First-principles data

When an In atom (bonded to 6 O; 2.82 Å from the defect) at interstitial H (charge -1; as a hydroxyl; nearest metals In at 2.5 Å, In at 2.7 Å, Zn at 2.8 Å, In at 2.8 Å and In at 3.1 Å) in amorphous InGaZnO4 of low density (5.24 g/cm³) is calculated with HSE06 on r2SCAN geometries (remark: such values missed their lab check, which had only other elements; a learned potential made the glass; metals trap two of the electrons, and in HSE06 such forms are almost never as stable as charge +1; includes a lasting rearrangement of the glass), the ¹¹⁵In quadrupolar coupling constant C_Q is -230 MHz.